Simulation summary

[r2SCAN] Mg3AlB6O (space group R3m): bulk elastic modulus = 167 GPa
[r2SCAN+rVV10] GaAl4As5 (space group R3m): bulk elastic modulus = 77 GPa